Crystal; Symmetry; Functional; First-neighbor distance r(Sc–Ru) [Å]; First-neighbor distance r(Zr–Ru) [Å]
Sc5ZrRu6; Immm, orthorhombic; r²SCAN; 2.76; 2.76